Formula & Symmetry & Case & Method & Remark & Result \\
\hline
Cd1 Ge1 In2 N4 & I-42m, no. 121 & temperature: 300, grain: 20 & Boltzmann equation in PET-MAD, on a structure that the potential relaxed and DFT didn't & - & wave-like tunneling fraction of κL at room temperature from the Boltzmann transport equation with a machine learning potential 0.29 %; proportion of heat-carrying phonon scattering due to 4-phonon interactions at room temperature (Peierls-Boltzmann equation, machine-learning force field) 6.2 %; MFP below which phonons contribute 50% of κ_lat at room temperature (ML potential, BTE) 239.6 nm; lattice contribution to the a-axis thermal conductivity at room temperature (MLFF + BTE) 35.63 W/(m·K); κL along b at room temperature (BTE, MLIP) 35.63 W/(m·K); lattice thermal conductivity along [001] at room temperature obtained by solving the BTE with MLIP force constants 32.17 W/(m·K) \\
Cu2 Ni1 Te4 Zn1 & I-42m, no. 121 & - & r2SCAN+rVV10 & - & magnetic moment per atom 0.00 Bohr magnetons per atom \\
S1 Se2 Y1 & Cmcm, no. 63 & - & r2SCAN+rVV10 & - & mass density 5.29 g/cm3; energy relative to competing phases -7 meV per atom; cohesive energy 4.69 eV per atom; N(EF) 0.15 per eV per atom \\
Dy1 O6 Pb1 Sr1 Ta1 & P2₁/c, no. 14 & - & HSE & 4f levels left out & computed minimum direct band gap 5.02 eV \\
Ge1 Li3 Mg1 P3 & C222₁, no. 20 & treated as non-magnetic & r²SCAN & - & computed VBM–CBM gap 1.63 eV \\
Mo2SiAs & P-6m2 & (11-24) surface & r²SCAN & - & surface energy γ 2.16 J m-2 \\
calcite-type AlBO₃ & R-3c, no. 167 & temperature: 300 & Boltzmann equation in r2SCAN & - & average lattice thermal conductivity at room temperature from the Boltzmann transport equation with r2SCAN 44.34 W/(m·K); minimum principal component of κph(300 K) from the BTE at the r²SCAN level 42.54 W/(m·K); ratio of κL in the most conductive direction to that in the least conductive at room temperature (Boltzmann transport, r²SCAN) 1.06; mean fractional phonon linewidth at room temperature from r²SCAN Boltzmann transport calculations 0.55 %; off-diagonal share of the lattice thermal conductivity at room temperature from r2SCAN Boltzmann transport 1.04 % \\
Ga1 Ge1 Se1 & R-3m, no. 166 & - & an optimally tuned hybrid (PBE-based) & - & tuned fraction of short-range exact exchange 26.3 %; spread of the Wannier function used for tuning 2.36 Å² \\
rock-salt LaP & Fm-3m & - & HSE & - & computed VBM–CBM gap 0.13 eV \\
ordered AgGa₀.₅Al₀.₅O₂ & P-3m1, no. 164 & - & PBEsol, with HSE06's band energies & - & acoustic-phonon contribution to the hole resistivity, to the nearest 5% 20 %; τm (holes) 11 fs; hole mobility μh along the tetragonal, trigonal or hexagonal c axis 7 cm²/Vs; full-matrix-element hole mobility along the axis where it is largest 11 cm²/Vs; magnitude of the Seebeck coefficient at a hole concentration of 10¹⁸ cm⁻³ in that model 730 μV K⁻¹; hole DOS effective mass from the HSE06 band structure 11.77 m_e \\
Ca2 O4 Pt1 & Pbam, no. 55 & temperature: 300 & HSE & - & κL along c at room temperature (HSE06, phonon BTE) 29.55 W/(m·K) \\
SrLa3Mn4Sn4 & Pm & - & r²SCAN & - & mass density 6.29 g/cm3; energy relative to competing phases 45 meV per atom; cohesive energy 3.85 eV per atom; N(EF) 0.46 per eV per atom \\
As2 Sr1 Zn2 & P-3m1, no. 164 & temperature: 600, bands: hse06, carriers: electrons, doping: 19 & perturbation theory (r2SCAN) & - & ε∞ used in AMSET 10.8 \\
NaLu6Sn2N9 & P-31m & - & r2SCAN+rVV10 & - & computed VBM–CBM gap 1.37 eV \\
La1 Ni1 O4 & P-1, no. 2 & - & r2SCAN+U & - & magnetic moment per atom 0.00 Bohr magnetons per atom \\
Al11 Cu5 Li16 & F-43m, no. 216 & wavelength: 633, thickness: 10 & GGA-PBEsol & - & plasma energy (minimum over polarisation directions) 5.92 eV; ωp,mid/ωp,max (principal values) 1; spectral width of the transparent region above the lowest plasmon frequency 0.00 eV; reflectivity at 633 nm 40 %; plasmonic figure of merit −ε′/ε″ at 633 nm 0.54; L* 63 \\